Computed values

Heusler NbRu$_{2}$Al, uniaxial strain ε = +1.6% along [001] by optB86b-vdW => density of states within about 0.2 eV of the Fermi level 0.074 states/eV per atom, energy relative to the unstrained cell 3.615 meV/atom, uniaxial stress, positive in tension 5.031 GPa
Y$_{2}$AgGa in P4/mmm by PBEsol+SOC => density of states within about 0.2 eV of the Fermi level 0.708 states/eV per atom, mean Fermi velocity 3.498 10⁵ m/s
CdSn$_{3}$Se$_{4}$ in P4/mmm, +3% shear, axes [100] and [001] by BEEF-vdW => density of states within about 0.2 eV of the Fermi level 0.088 states/eV per atom, energy relative to the unstrained cell 1.294 meV/atom, shear stress 0.498 GPa
Pt4Pd in R-3m by HSE06 hybrid DFT => density of states within about 0.2 eV of the Fermi level 1.240 states/eV per atom
AlAu$_{3}$ in Pm$\bar{3}$m by HSE06 hybrid DFT => density of states within about 0.2 eV of the Fermi level 0.264 states/eV per atom, mean Fermi velocity 12.79 10⁵ m/s
ZrHf$_{3}$Al$_{2}$C$_{2}$ in P3m1, in the unit cell of ZrNb$_{3}$Al$_{2}$C$_{2}$ by r2SCAN meta-GGA => density of states within about 0.2 eV of the Fermi level 0.334 states/eV per atom
RbCoSe$_{2}$ in I$\bar{4}$m2 by HISS => density of states within about 0.2 eV of the Fermi level 0.374 states/eV per atom
LaNiSiN in P4/nmm by TPSS => density of states within about 0.2 eV of the Fermi level 0.486 states/eV per atom
AuPd$_{2}$In in I4/mmm by r²SCAN+D3(BJ)-ATM => density of states within about 0.2 eV of the Fermi level 0.252 states/eV per atom
ReB2-type OsB$_{2}$ by WC => density of states within about 0.2 eV of the Fermi level 0.334 states/eV per atom
ScLaPt$_{2}$Al$_{2}$ in P$\bar{3}$m1, at 4 GPa by vdW-DF3-opt1 => density of states within about 0.2 eV of the Fermi level 0.634 states/eV per atom
Ni6TaSb in Cmmm by vdW-DF2 => density of states within about 0.2 eV of the Fermi level 0.602 states/eV per atom
TiMo$_{3}$CN$_{3}$ in Pm$\bar{3}$m, in the unit cell of TiNb$_{3}$CN$_{3}$ by HSEsol => density of states within about 0.2 eV of the Fermi level 0.490 states/eV per atom
CaAuZn$_{3}$ in I4mm by SOGGA11 => density of states within about 0.2 eV of the Fermi level 0.487 states/eV per atom
Si$_{2}$CGe in P$\bar{4}$m2 by DFT (PBEsol) => density of states within about 0.2 eV of the Fermi level 0.124 states/eV per atom
ScTiZn$_{4}$Al$_{2}$ in P4/mmm by DFT (PBEsol) => density of states within about 0.2 eV of the Fermi level 0.651 states/eV per atom, spin polarisation near the Fermi level 16.03 %, elastic constant C11 147.1 GPa, elastic constant C12 54.04 GPa, elastic constant C13 91.27 GPa, elastic constant C33 121.6 GPa
Hf3MoC4 in Pmmm by r²SCAN-L => density of states within about 0.2 eV of the Fermi level 0.372 states/eV per atom
AlSb in P6$_{3}$/mmc, +2% biaxial (0001) strain at constant perpendicular cell length by DFT (PBEsol) => density of states within about 0.2 eV of the Fermi level 0.400 states/eV per atom, mean Fermi velocity 8.090 10⁵ m/s, mean in-plane stress, positive in tension 2.636 GPa
HfPt$_{5}$ in Cmmm by DFT (PBEsol) => density of states within about 0.2 eV of the Fermi level 0.731 states/eV per atom, shear modulus (Hill average) 96.75 GPa, Young's modulus (Hill average) 258.3 GPa, Poisson's ratio (Hill average) 0.335, longitudinal speed of sound in a polycrystal 4.361 km/s, transverse speed of sound in a polycrystal 2.174 km/s
Pt in R-3m by SCAN => density of states within about 0.2 eV of the Fermi level 1.425 states/eV per atom, mean Fermi velocity 4.566 10⁵ m/s
InSn in Pm-3m by DFT (PBEsol) => density of states within about 0.2 eV of the Fermi level 0.535 states/eV per atom, mean Fermi velocity 13.00 10⁵ m/s, elastic constant C11 39.47 GPa, elastic constant C12 54.18 GPa, elastic constant C44 10.77 GPa
Tl$_{3}$H$_{2}$F in Immm, at 1.5 GPa by HSE06 hybrid DFT => density of states within about 0.2 eV of the Fermi level 0.256 states/eV per atom
LaCu$_{2}$Ga$_{3}$ in P6/mmm, biaxial ε$_{∥}$ = -0.8%, (10$\bar{1}$0) plane by r2SCAN meta-GGA => density of states within about 0.2 eV of the Fermi level 0.285 states/eV per atom, energy relative to the unstrained cell 1.306 meV/atom, mean in-plane stress, positive in tension -1.429 GPa
AuAgPb4 in P4/mmm by LDA (VWN) => density of states within about 0.2 eV of the Fermi level 0.607 states/eV per atom